According to Stillinger-Weber (force field), Cd2SSe (space group P-4m2, #115) (applied [100]–[001] shear of +3.6%) has a lowest zone-center optical phonon frequency (negative if imaginary) of 117.9 cm⁻¹. At the HSE06@PBE level, NaYZr2O6 (space group P4/mmm) (at 4 GPa) shows a calculated direct gap Eg,dir of 4.802 eV. At the DFT-PBE level, WVO4 (space group Cmmm, #65) shows a volume of 10.9 Å^3/atom. At the MACE-MPA-0 (machine-learned potential) level, In2Al3BN6 (space group P3m1, #156) shows a volume of 11.5 Å^3/atom.